formula; case; functional; remark; result
fcc Cu(111) – a-W5Si3 – fcc Cu(111) junction, a-W5Si3 melt-quenched and about 10 Å thick; lowest-energy structure out of 3 small models, stacking bottom to top, close-packed rows parallel, leads twin-related to each other; r2SCAN; a learned potential made the glass; "net Bader charge per unit area of the lower Cu -1.1 e/nm²; Bader charge per area on the W5Si3 (positive = electron deficit) 2.5 e/nm²; net Bader charge of the upper Cu normalised to interface area -1.3 e/nm²"
Cl-terminated Si0.5Ge0.5(100)-(2×1) (one Cl per dimer atom); recoil ejection of Cl from the surface, kick 50° from the outward normal at a random open azimuth to the Cl atom, which has 1 Cl-Ge bond to the surface and is outermost, 1.22 nm² cell at 0 K, one trajectory after a recoil of 5.251 eV; r²SCAN molecular dynamics; -; "site-projected magnetic moment of the Cl (atomic spheres) at 16.89 fs 0.00 μ_B; site-projected magnetic moment of the Cl (atomic spheres) at 39.75 fs 0.00 μ_B; site-projected magnetic moment of the Cl (atomic spheres) at 69.73 fs 0.41 μ_B; site-projected magnetic moment of the Cl (atomic spheres) at 102.16 fs 0.48 μ_B"